At the vdW-DF2 level, py adsorbed on a clean palladium (111) surface (py = pyridine) (coverage 0.95 per nm², intact) shows a shortest interfacial N-Pd bond, adsorbate N to substrate Pd of 2.21 angstrom.